First-principles data

We ran r2SCAN+rVV10 on monoclinic Tl4SrPbTi2S8 (100) (P2, No. 3) and found that its surface energy is 0.35 J/m².